Computed values

We ran HISS on missing O atom near the interface of amorphous Y2O3 with amorphous SiO2 (2.7 Å into the amorphous Y2O3 from interface 1, at a site bonded to 4 Y) (remark: one site in one model; shallow levels aren't counted; the defect moves or rebonds away from this site; a lower structure may be missing) and found that its lowest-formation-energy charge state with the Fermi level at the valence band edge of amorphous Y2O3 is 2 e and its q at E_F = E_CBM of amorphous Y2O3 is -2 e.